K3CePr2Se6 in C2/m
functional: r2SCAN+rVV10
local magnetic moment on Ce excluding the Pr 4f moments: 1.01 μB

PrGdV2O8 in I-4m2
functional: DFT-r2SCAN
local magnetic moment on Gd excluding the Pr 4f moments: 6.89 μB